Computed values

compound & symmetry & method & formation energy per atom [eV atom⁻¹] \\
\hline
CaAlSi (calcium aluminum silicide) & I4$_{1}$md & r2SCAN & -0.43 \\